DFT results

| Crystal | Theory | Shortest La-C distance (centre to ligand) [Å] | Longest La-C distance (centre to ligand) [Å] | Intrinsic atomic orbital charge on the central La [e] | Bader charge on the central La [e] | Distance between the two central atoms [Å] |
|---|---|---|---|---|---|---|
| gaseous [LaPh3]2 | PBE0-D3(BJ) | 2.458 | 2.956 | 0.99 | 1.92 | 4.368 |